Relaxed structures from a DFT study of Cu on Ga's site near the interface of amorphous Al2O3 on amorphous InGaZnO4

They can include metastable forms and reference structures, such as a clean host or a free molecule. Learned potentials proposed many of the starting structures, and made any amorphous part.

A periodic cell (Al52CuGa19In20O158Zn20), relaxed in HSE06:
270
Lattice="11 0 0 0 11 0 0 0 25.6374" pbc="T T T"
O 7.565 9.454 0.223
O 0.268 9.903 0.219
Cu 8.186 3.711 0.465
In 2.587 3.962 0.46
Zn 6.884 0.202 0.661
Zn 3.546 0.571 0.672
O 5.71 7.184 0.664
In 9.405 9.078 1.031
Ga 5.679 5.298 1.075
In 3.58 7.517 1.053
O 1.387 7.702 1.113
O 5.739 3.222 1.183
O 8.889 5.227 1.165
In 10.93 6.119 1.152
O 3.822 5.404 1.277
O 3.002 2.22 1.641
O 9.131 2.731 1.606
Zn 0.047 2.9 1.559
O 3.34 9.82 1.571
O 0.339 0.967 1.694
Zn 1.465 9.628 1.805
O 0.888 4.491 2.205
O 5.793 0.281 2.334
O 9.649 7.488 2.491
O 8.8 10.55 2.475
Ga 5.804 2.105 2.57
O 6.346 5.557 2.88
Zn 8.399 5.797 3.016
Ga 10.367 0.278 3.074
O 4.275 7.709 3.068
Ga 2.832 2.024 3.442
Zn 8.875 2.858 3.542
O 0.401 9.709 3.47
In 4.26 9.881 3.459
O 1.065 6.715 3.715
O 7.192 2.038 3.771
O 4.597 2.646 3.894
Ga 10.737 7.959 3.929
Zn 4.982 4.661 3.996
Ga 1.342 4.873 3.979
O 2.881 0.342 4.116
In 7.368 10.904 4.12
O 9.31 4.536 4.305
Zn 2.878 7.114 4.267
In 5.989 7.326 4.283
O 1.636 3.009 4.384
O 6.015 9.382 4.408
O 10.116 1.446 4.469
O 3.203 5.178 4.577
O 7.879 6.88 4.982
Zn 1.595 10.169 5.027
O 2.962 8.829 5.13
Ga 5.664 2.398 5.532
O 6.162 4.188 5.541
O 8.73 10.077 5.5
Zn 0.112 2.974 5.686
O 10.595 8.107 5.719
O 6.553 0.877 5.923
O 0.847 4.921 5.899
In 8.229 4.992 5.981
O 5.047 6.84 6.127
In 2.769 4.042 6.39
In 9.756 0.543 6.484
O 4.107 2.32 6.601
In 8.63 8.228 6.553
Zn 0.26 6.556 6.719
O 0.81 10.738 6.721
In 3.861 8.304 6.934
O 9.703 2.601 7.024
Zn 2.713 0.94 7.13
O 1.469 2.543 7.202
O 4.142 10.399 7.299
Zn 5.617 5.405 7.398
O 9.368 6.316 7.367
O 1.713 7.707 7.611
In 6.362 10.822 7.661
O 7.414 4.437 7.809
O 7.043 8.813 7.795
Ga 0.811 9.322 7.932
O 3.978 4.497 8.01
O 8.428 0.422 8.149
In 8.081 2.558 8.519
Ga 4.403 2.721 8.571
O 6.073 1.89 8.651
O 10.126 9.069 8.658
In 0.239 3.025 8.834
Zn 8.55 5.518 9.024
O 4.189 8.332 9.026
O 3.327 1.169 9.123
Ga 3.882 10.226 9.193
O 5.903 6.121 9.283
O 1.97 9.777 9.356
O 10.965 1.093 9.55
O 9.436 3.796 9.635
Zn 2.246 7.598 9.579
In 6.29 8.146 9.643
O 5.702 10.382 9.777
O 1.666 3.904 10.026
In 9.364 10.925 9.985
Zn 1.665 0.515 10.159
O 8.319 7.066 10.227
Ga 9.981 7.912 10.155
O 4.511 3.441 10.379
Ga 4.693 5.3 10.38
O 0.478 6.926 10.395
Zn 6.138 1.232 10.555
O 8.09 1.504 10.589
O 3.213 6.438 10.771
Ga 2.864 3.03 11.203
O 9.743 9.378 11.315
In 1.189 5.333 11.613
O 2.179 1.423 11.729
In 9.187 2.839 11.754
O 3.381 9.372 11.863
O 5.44 5.939 12.034
Zn 7.538 6.276 11.979
Ga 4.224 7.527 11.989
O 5.892 8.492 11.959
O 5.262 1.216 12.242
O 10.938 3.701 12.261
O 8.112 4.521 12.4
Zn 4.991 10.333 12.434
O 2.845 4.276 12.519
O 10.135 1.092 12.802
Ga 0.955 1.271 13.083
Ga 9.794 8.938 13.114
O 8.297 7.758 13.214
Zn 4.359 4.904 13.449
O 0.545 8.28 13.432
Ga 2.289 9.118 13.352
O 3.273 7.364 13.526
Ga 5.945 2.037 13.7
O 0.6 5.616 13.653
O 7.797 2.186 13.78
Ga 6.689 8.437 13.773
O 1.537 10.753 13.94
O 5.88 3.838 14.026
Al 0.061 4.001 14.049
Al 7.759 4.062 14.066
O 6.248 10.186 14.085
O 1.031 2.556 14.34
O 9.488 9.935 14.602
Al 0.655 6.984 14.661
In 9.31 1.066 14.8
O 9.451 3.827 14.845
O 7.476 5.581 15.045
O 3.117 9.234 15.123
O 5.755 7.608 15.231
Al 3.657 7.511 15.338
O 5.328 1.452 15.382
O 4.143 5.702 15.356
O 10.207 7.236 15.612
O 1.987 6.777 15.749
Al 1.955 10.437 15.683
Al 6.193 10.932 15.685
Al 5.842 5.687 15.839
O 3.089 3.409 15.851
Al 1.416 2.532 16.094
O 0.682 4.273 16.131
Al 2.466 5.055 16.094
Al 8.647 6.488 16.067
Al 9.837 8.971 16.059
O 7.832 0.315 16.23
O 2.25 1.006 16.323
O 10.538 1.879 16.442
Al 4.609 2.762 16.426
O 8.2 8.245 16.377
O 0.465 9.666 16.392
Al 9.839 3.577 16.668
O 5.764 4.099 16.787
O 5.543 9.751 16.807
Al 6.522 8.216 16.942
O 8.091 2.804 17.243
O 8.94 5.141 17.203
O 3.973 7.671 17.292
O 6.67 6.387 17.372
Al 7.302 4.316 17.631
O 2.726 10.162 17.695
Al 7.913 1.153 17.785
Al 4.194 9.317 17.848
O 4.303 1.928 17.934
O 2.541 5.226 17.858
O 1.543 2.579 18.072
Al 0.981 9.584 18.105
Al 2.639 1.055 18.155
Al 2.747 6.887 18.335
O 10.327 3.51 18.504
Al 1.166 4.317 18.615
O 1.383 7.949 18.571
O 10.198 9.093 18.591
O 6.499 0.537 18.655
Al 10.902 1.798 18.674
O 6.751 8.49 18.722
O 9.341 0.817 18.761
O 0.876 0.21 18.852
O 0.126 5.746 18.898
Al 9.475 5.039 19.231
Al 7.219 6.778 19.154
O 7.48 4.727 19.342
O 8.953 6.819 19.347
Al 10.703 7.435 19.288
Al 5.12 1.504 19.476
O 4.56 9.349 19.626
Al 9.489 10.31 19.67
Al 6.39 9.965 19.794
O 3.347 0.875 19.887
O 3.494 6.752 19.933
O 1.928 4.257 20.305
O 5.967 6.381 20.354
O 0.474 1.93 20.471
O 5.967 2.796 20.465
O 7.998 10.184 20.515
Al 0.978 0.208 20.741
Al 4.868 7.768 20.73
Al 6.152 4.616 20.79
O 5.565 0.342 20.881
O 2.067 9.765 20.862
O 9.805 4.676 20.96
Al 2.973 5.493 21.043
O 0.118 7.477 21.006
Al 3.764 10.458 20.953
O 10.444 10.387 21.1
Al 1.365 3.029 21.449
O 6.219 8.777 21.445
O 4.386 4.584 21.644
Al 6.579 1.635 21.825
Al 0.097 5.783 21.829
Al 1.666 8.181 21.77
O 3.646 8.271 21.996
O 1.874 6.331 22.132
Al 7.59 9.626 22.14
O 8.23 2.284 22.213
Al 8.847 4.12 22.336
O 7.195 4.84 22.297
O 2.732 2.422 22.465
O 0.997 0.46 22.557
O 0.629 4.073 22.62
O 3.87 10.926 22.767
Al 4.156 3.36 22.901
Al 10.599 10.245 22.883
O 6.958 0.084 23.018
O 9.055 9.086 23
O 5.624 2.404 23.141
O 9.854 5.974 23.095
Al 2.474 0.85 23.304
O 0.751 8.848 23.281
O 5.072 6.459 23.617
Al 4.155 7.906 23.622
Al 6.612 5.74 23.718
Al 5.342 10.822 23.748
Al 9.301 7.467 23.751
Al 8.748 1.804 23.873
O 9.406 3.51 23.983
O 9.981 0.536 24.19
O 7.607 7.148 24.198
Al 0.109 3.95 24.265
O 5.355 9.121 24.263
O 4.055 3.486 24.663
O 2.831 8.032 24.751
O 2.15 0.535 24.965
Al 5.73 2.691 25.023
Al 1.044 8.379 25.007
O 6.686 4.597 25.117
O 5.223 0.826 25.229
O 7.546 2.043 25.232
O 0.972 5.128 25.24
Al 6.556 8.194 25.183
O 0.587 2.577 25.287
O 10.253 7.646 25.251
Al 0.429 0.744 25.463

A periodic cell (Al52CuGa19In20O158Zn20, charge -1, net moment 1 μB), relaxed in HSE06:
270
Lattice="11 0 0 0 11 0 0 0 25.6374" pbc="T T T"
O 0.223 9.909 0.185
O 7.558 9.469 0.271
O 5.563 7.188 0.422
Cu 8.419 3.519 0.521
In 2.569 3.961 0.466
Zn 6.923 0.274 0.631
Zn 3.551 0.595 0.64
Ga 5.653 5.314 0.976
In 3.516 7.535 1.064
O 1.355 7.737 1.107
In 9.402 9.07 1.063
O 5.837 3.281 1.171
O 9.065 5.145 1.202
In 10.94 6.113 1.162
O 3.804 5.414 1.28
O 3.064 2.236 1.639
Zn 0.061 2.879 1.642
O 3.326 9.849 1.567
O 0.512 0.888 1.719
O 9.237 2.4 1.834
Zn 1.434 9.773 1.79
O 0.972 4.475 2.196
O 5.84 0.324 2.344
O 9.634 7.52 2.521
O 8.797 10.541 2.509
Ga 5.819 2.149 2.551
O 6.359 5.65 2.791
Zn 8.422 5.766 2.932
Ga 10.331 0.38 3.021
O 4.292 7.738 3.045
Ga 2.854 2.045 3.431
In 4.262 9.915 3.442
O 0.379 9.751 3.474
Zn 8.874 2.872 3.633
O 1.064 6.734 3.707
O 7.139 2.109 3.851
O 4.604 2.707 3.867
Zn 5.002 4.713 3.92
Ga 10.744 8.003 3.926
Ga 1.378 4.894 3.971
O 2.916 0.38 4.147
In 7.364 10.933 4.125
Zn 2.881 7.151 4.247
O 9.306 4.576 4.322
In 6.002 7.36 4.277
O 1.672 3.03 4.393
O 6.002 9.416 4.414
O 10.159 1.442 4.524
O 3.23 5.219 4.562
O 7.865 6.932 5.024
Zn 1.58 10.205 4.997
O 2.955 8.858 5.116
Ga 5.727 2.446 5.476
O 6.158 4.265 5.51
O 8.702 10.092 5.529
Zn 0.148 2.98 5.693
O 10.607 8.129 5.726
O 0.879 4.936 5.897
O 6.58 0.913 5.95
In 8.22 5.053 5.974
O 5.053 6.883 6.127
In 2.811 4.056 6.364
In 9.783 0.54 6.478
O 4.166 2.352 6.584
In 8.64 8.25 6.563
Zn 0.273 6.57 6.702
O 0.829 10.751 6.726
In 3.856 8.336 6.919
Zn 2.763 0.969 7.098
O 9.759 2.602 7.057
O 1.517 2.555 7.2
O 4.157 10.427 7.292
Zn 5.621 5.435 7.379
O 9.387 6.339 7.381
O 1.73 7.728 7.614
In 6.386 10.841 7.666
O 7.421 4.446 7.794
O 7.07 8.84 7.833
Ga 0.832 9.341 7.931
O 3.995 4.519 8.007
O 8.456 0.437 8.151
In 8.101 2.567 8.499
Ga 4.433 2.743 8.555
O 6.099 1.905 8.67
O 10.151 9.09 8.678
In 0.262 3.028 8.825
Zn 8.559 5.523 9.019
O 4.197 8.36 9.017
O 3.346 1.197 9.128
Ga 3.895 10.258 9.181
O 5.919 6.14 9.28
O 1.988 9.803 9.364
O 10.984 1.119 9.604
O 9.439 3.796 9.63
Zn 2.276 7.63 9.578
In 6.29 8.165 9.656
O 5.703 10.404 9.786
O 1.699 3.913 10.01
In 9.39 10.917 9.97
Zn 1.688 0.533 10.189
O 8.346 7.062 10.238
Ga 9.999 7.917 10.163
O 4.537 3.457 10.373
Ga 4.717 5.314 10.383
O 0.51 6.949 10.399
Zn 6.151 1.248 10.566
O 8.107 1.477 10.604
O 3.236 6.459 10.773
Ga 2.89 3.036 11.192
O 9.767 9.384 11.328
In 1.244 5.36 11.592
In 9.2 2.83 11.726
O 2.204 1.442 11.765
O 3.384 9.38 11.902
O 5.463 5.95 12.037
Zn 7.556 6.269 11.981
Ga 4.237 7.54 12.008
O 5.9 8.506 11.953
O 10.959 3.716 12.172
O 5.279 1.234 12.258
O 8.148 4.514 12.406
Zn 4.998 10.35 12.442
O 2.874 4.292 12.502
O 10.179 1.157 12.864
Ga 9.81 8.925 13.121
Ga 1.005 1.299 13.152
O 8.303 7.758 13.209
O 0.564 8.27 13.448
Ga 2.297 9.124 13.392
Zn 4.363 4.929 13.47
O 3.298 7.347 13.544
O 0.609 5.602 13.65
Ga 5.952 2.056 13.723
O 7.806 2.197 13.819
Ga 6.697 8.438 13.777
Al 0.028 3.991 13.921
O 5.894 3.859 14.018
O 1.549 10.765 13.993
Al 7.783 4.065 14.074
O 6.258 10.191 14.077
O 1.072 2.654 14.366
O 9.51 9.927 14.604
Al 0.667 6.961 14.672
In 9.313 1.057 14.829
O 9.505 3.863 14.84
O 7.488 5.578 15.043
O 3.117 9.22 15.143
O 5.766 7.605 15.227
O 5.33 1.454 15.398
O 4.163 5.699 15.392
Al 3.667 7.502 15.369
O 10.211 7.216 15.609
O 1.999 6.755 15.749
Al 6.195 10.929 15.684
Al 1.97 10.425 15.753
O 3.099 3.423 15.912
Al 5.863 5.666 15.855
Al 1.423 2.549 16.142
Al 8.649 6.476 16.083
Al 9.849 8.954 16.059
O 7.837 0.282 16.23
Al 2.51 5.075 16.185
O 2.253 1.018 16.341
O 10.559 1.885 16.416
O 0.73 4.28 16.405
O 8.209 8.237 16.373
O 0.468 9.634 16.429
Al 4.605 2.738 16.477
Al 9.867 3.575 16.683
O 5.777 4.074 16.799
O 5.537 9.744 16.78
Al 6.521 8.217 16.937
O 8.104 2.761 17.193
O 8.932 5.114 17.193
O 3.996 7.671 17.33
O 6.681 6.382 17.367
Al 7.326 4.259 17.628
O 2.71 10.143 17.669
Al 7.9 1.125 17.788
O 2.619 5.261 17.945
Al 4.208 9.335 17.863
O 4.285 1.895 17.974
O 1.539 2.551 18.132
Al 2.62 1.035 18.201
Al 0.996 9.545 18.154
O 10.281 3.472 18.529
Al 1.142 4.333 18.521
Al 2.853 6.902 18.48
O 1.427 7.91 18.632
O 10.218 9.054 18.621
O 6.487 0.527 18.651
O 9.337 0.781 18.745
Al 10.889 1.788 18.712
O 6.764 8.492 18.702
O 0.864 0.199 18.855
O 0.087 5.729 18.858
Al 7.209 6.799 19.139
O 7.511 4.64 19.332
Al 9.457 5.006 19.252
Al 10.698 7.396 19.294
O 8.935 6.791 19.352
Al 5.095 1.431 19.513
O 4.563 9.442 19.583
Al 9.469 10.278 19.666
Al 6.343 9.915 19.811
O 3.324 0.82 19.936
O 3.559 6.738 20.1
O 1.851 4.279 20.312
O 6.021 6.306 20.346
O 0.417 1.908 20.5
O 5.954 2.767 20.45
O 7.977 10.148 20.495
Al 0.94 0.195 20.745
Al 6.194 4.55 20.747
O 1.955 9.719 20.786
O 5.611 0.329 20.918
O 9.805 4.671 20.98
O 0.083 7.433 21.018
Al 3.696 10.305 20.97
Al 2.939 5.436 21.096
O 10.393 10.393 21.114
Al 4.969 7.506 21.17
Al 1.299 3.039 21.441
O 6.242 8.747 21.461
O 4.366 4.522 21.67
Al 6.606 1.631 21.791
Al 1.612 8.179 21.756
Al 0.082 5.767 21.855
O 3.597 8.507 21.978
Al 7.597 9.637 22.136
O 8.226 2.324 22.2
O 1.869 6.347 22.169
O 7.173 4.843 22.271
O 2.665 2.411 22.44
Al 8.84 4.174 22.383
O 0.989 0.408 22.555
O 0.595 4.07 22.654
O 3.856 10.961 22.769
Al 4.121 3.273 22.887
Al 10.576 10.234 22.892
O 7.028 0.11 23.026
O 5.078 6.761 22.999
O 9.039 9.072 23.013
O 5.589 2.307 23.127
O 9.79 5.952 23.099
Al 2.449 0.849 23.292
O 0.724 8.831 23.274
Al 6.47 5.827 23.575
Al 4.113 8.133 23.608
Al 5.362 10.983 23.711
Al 8.71 1.774 23.843
Al 9.244 7.45 23.764
O 9.37 3.506 24.027
O 9.977 0.545 24.171
O 7.519 7.173 24.158
O 5.362 9.249 24.248
Al 0.08 3.943 24.305
O 3.98 3.412 24.642
O 2.813 8.056 24.742
O 6.334 4.675 24.911
O 2.129 0.549 24.957
Al 5.747 2.77 25.007
Al 1 8.384 25.004
O 7.545 1.988 25.207
O 0.979 5.135 25.228
O 10.213 7.642 25.246
Al 6.543 8.287 25.154
O 5.221 0.88 25.253
O 0.539 2.579 25.341
Al 0.417 0.75 25.461

A periodic cell (Al52CuGa19In20O158Zn20, charge -2), relaxed in HSE06:
270
Lattice="11 0 0 0 11 0 0 0 25.6374" pbc="T T T"
Cu 8.053 4.727 0.147
O 0.227 9.976 0.131
O 7.578 9.463 0.294
O 5.596 7.168 0.417
In 2.535 3.947 0.491
Zn 6.956 0.298 0.605
Zn 3.535 0.608 0.643
Ga 5.629 5.304 1.019
In 3.555 7.591 1.048
O 5.802 3.31 1.143
O 1.419 7.861 1.121
In 9.446 9.132 1.113
O 3.788 5.45 1.271
In 0.123 6.241 1.273
Zn 10.581 3.343 1.443
O 9.399 5.023 1.365
O 3.152 2.256 1.636
O 3.354 9.866 1.554
O 0.678 0.837 1.727
Zn 1.433 9.931 1.823
O 9.349 2.122 2.096
O 1.04 4.468 2.198
O 5.878 0.347 2.335
Ga 5.806 2.176 2.528
O 9.627 7.533 2.558
O 8.858 10.504 2.595
O 6.387 5.667 2.83
Ga 10.268 0.685 2.884
Zn 8.482 5.819 2.97
O 4.308 7.761 3.044
Ga 2.837 2.048 3.4
In 4.285 9.942 3.427
O 0.404 9.739 3.492
Zn 8.825 2.904 3.723
O 1.032 6.727 3.662
O 7.097 2.136 3.873
O 4.6 2.735 3.864
Ga 10.753 8.063 3.948
Zn 5.006 4.729 3.952
Ga 1.402 4.887 3.97
In 7.398 10.935 4.12
O 2.953 0.399 4.159
Zn 2.849 7.189 4.195
In 6.007 7.377 4.292
O 1.74 3.045 4.441
O 9.295 4.597 4.364
O 6.011 9.434 4.418
O 10.208 1.455 4.623
O 3.236 5.269 4.577
Zn 1.571 10.234 4.957
O 7.867 6.945 5.058
O 2.948 8.862 5.121
Ga 5.731 2.438 5.454
O 6.149 4.268 5.545
O 8.667 10.085 5.594
Zn 0.153 2.955 5.687
O 10.617 8.12 5.762
O 0.875 4.924 5.891
O 6.605 0.922 5.96
In 8.199 5.072 6.006
O 5.086 6.896 6.152
In 2.812 4.029 6.341
In 9.803 0.525 6.488
O 4.175 2.332 6.585
In 8.651 8.247 6.594
Zn 0.269 6.543 6.702
O 0.861 10.743 6.738
In 3.845 8.325 6.909
Zn 2.76 0.947 7.073
O 9.775 2.603 7.117
O 1.523 2.541 7.207
O 4.178 10.414 7.293
Zn 5.607 5.421 7.383
O 9.389 6.331 7.416
O 1.734 7.697 7.622
In 6.399 10.826 7.653
O 7.414 4.439 7.823
O 7.082 8.836 7.87
Ga 0.836 9.312 7.908
O 3.984 4.502 8.004
O 8.461 0.429 8.164
In 8.097 2.555 8.502
Ga 4.429 2.723 8.539
O 6.096 1.889 8.678
O 10.158 9.078 8.679
In 0.249 3.015 8.814
Zn 8.556 5.506 9.041
O 4.189 8.347 9.017
O 3.342 1.182 9.127
Ga 3.894 10.249 9.172
O 5.911 6.129 9.293
O 1.985 9.786 9.357
Zn 2.275 7.623 9.579
O 10.973 1.128 9.655
O 9.427 3.785 9.659
In 6.273 8.155 9.659
O 5.689 10.39 9.811
O 1.685 3.898 10.012
In 9.386 10.905 9.973
Zn 1.686 0.519 10.175
Ga 9.996 7.902 10.156
O 8.343 7.049 10.254
O 4.529 3.44 10.369
Ga 4.705 5.296 10.38
O 0.507 6.941 10.41
Zn 6.143 1.238 10.565
O 8.097 1.456 10.624
O 3.227 6.443 10.777
Ga 2.881 3.017 11.181
O 9.761 9.368 11.327
In 1.238 5.343 11.588
In 9.205 2.822 11.709
O 2.203 1.422 11.764
O 3.378 9.362 11.907
O 5.452 5.932 12.041
Zn 7.548 6.25 11.98
Ga 4.227 7.521 12.011
O 5.891 8.487 11.964
O 10.958 3.704 12.18
O 5.27 1.223 12.262
O 8.139 4.496 12.41
Zn 5 10.336 12.415
O 2.867 4.27 12.5
O 10.174 1.151 12.871
Ga 1 1.29 13.146
Ga 9.802 8.909 13.114
O 8.297 7.741 13.216
Ga 2.289 9.116 13.392
Zn 4.355 4.908 13.464
O 3.287 7.333 13.548
O 0.557 8.26 13.451
Ga 5.945 2.04 13.725
O 0.609 5.588 13.652
O 7.795 2.183 13.837
Ga 6.69 8.427 13.774
Al 0.026 3.979 13.925
O 5.885 3.843 14.026
O 1.538 10.754 13.996
Al 7.778 4.045 14.075
O 6.259 10.181 14.076
O 1.068 2.64 14.367
O 9.502 9.916 14.593
Al 0.662 6.949 14.669
In 9.312 1.049 14.829
O 9.5 3.852 14.841
O 7.481 5.561 15.041
O 3.103 9.206 15.146
O 5.759 7.59 15.223
O 5.325 1.44 15.402
O 4.156 5.684 15.39
Al 3.658 7.488 15.366
O 10.205 7.205 15.604
Al 6.197 10.918 15.683
Al 5.856 5.649 15.85
O 1.99 6.743 15.75
Al 1.955 10.412 15.757
O 3.093 3.41 15.91
Al 9.839 8.944 16.043
Al 1.414 2.538 16.142
Al 8.642 6.464 16.076
O 7.84 0.266 16.232
Al 2.501 5.061 16.179
O 2.24 1.006 16.342
O 10.554 1.878 16.419
O 0.721 4.272 16.397
O 8.203 8.225 16.364
O 0.448 9.629 16.436
Al 4.599 2.725 16.475
Al 9.863 3.568 16.684
O 5.771 4.061 16.803
O 5.528 9.731 16.771
Al 6.513 8.204 16.926
O 8.101 2.749 17.185
O 8.929 5.106 17.188
O 3.989 7.66 17.317
O 6.679 6.368 17.361
Al 7.326 4.247 17.625
O 2.696 10.13 17.665
Al 7.899 1.115 17.788
O 2.611 5.252 17.937
Al 4.197 9.324 17.851
O 4.272 1.883 17.968
O 1.531 2.549 18.128
Al 2.606 1.026 18.201
Al 0.982 9.54 18.164
O 10.272 3.469 18.537
Al 1.141 4.328 18.531
Al 2.842 6.896 18.465
O 6.48 0.515 18.638
O 1.414 7.898 18.616
Al 10.886 1.788 18.721
O 6.765 8.483 18.685
O 10.216 9.056 18.651
O 9.334 0.784 18.753
O 0.858 0.201 18.853
O 0.08 5.721 18.867
Al 7.204 6.795 19.131
O 7.516 4.611 19.331
Al 9.452 5.001 19.266
O 8.928 6.782 19.35
Al 10.693 7.391 19.301
Al 5.084 1.414 19.504
O 4.556 9.414 19.568
Al 9.471 10.289 19.689
Al 6.338 9.896 19.803
O 3.302 0.807 19.927
O 3.559 6.731 20.075
O 1.857 4.277 20.302
O 6.007 6.283 20.312
O 5.95 2.734 20.443
O 0.422 1.921 20.501
O 7.969 10.151 20.493
Al 0.951 0.201 20.748
Al 6.161 4.525 20.726
O 1.951 9.71 20.773
O 5.566 0.292 20.888
O 9.788 4.689 21.012
O 0.078 7.432 21.019
Al 3.702 10.295 20.968
Al 2.942 5.44 21.083
Al 4.964 7.501 21.133
O 10.393 10.422 21.132
O 6.265 8.707 21.422
Al 1.313 3.046 21.451
O 4.372 4.521 21.644
Al 6.571 1.568 21.81
Al 1.597 8.193 21.763
Al 0.099 5.781 21.888
O 3.618 8.513 21.958
Al 7.595 9.615 22.133
O 8.208 2.248 22.198
O 7.179 4.826 22.221
O 1.895 6.372 22.152
Al 8.773 4.011 22.282
O 2.693 2.426 22.418
O 1.016 0.426 22.543
O 0.643 4.1 22.656
O 3.844 10.944 22.776
Al 4.13 3.301 22.903
Al 10.582 10.295 22.925
O 6.945 0.053 22.978
O 5.088 6.747 22.962
O 9.048 9.11 23.03
O 5.58 2.319 23.112
O 9.967 6.03 23.219
Al 2.465 0.883 23.287
O 0.719 8.857 23.273
Al 6.505 5.852 23.508
Al 4.122 8.112 23.587
Al 5.335 10.932 23.739
Al 9.316 7.507 23.807
Al 8.725 1.84 23.924
O 9.346 3.563 23.937
O 7.557 7.185 24.124
O 10.001 0.616 24.173
Al 0.025 4.107 24.287
O 5.373 9.203 24.253
O 4.003 3.458 24.649
O 2.822 8.079 24.718
O 6.385 4.693 24.854
O 2.121 0.704 24.951
Al 5.774 2.709 25.004
Al 1.015 8.461 25.018
O 7.472 1.884 25.146
O 5.169 0.856 25.24
Al 6.581 8.278 25.166
O 1.008 5.213 25.252
O 10.229 7.697 25.32
O 0.418 2.708 25.386
Al 0.431 0.863 25.519
